* τ4-FeAl$_3$Si$_2$ (space group Pbcn): r2SCAN enthalpy of formation -0.15 eV atom⁻¹
* zirconium iridium arsenide (ZrIrAs) (space group Pnma): r2SCAN enthalpy of formation -0.99 eV atom⁻¹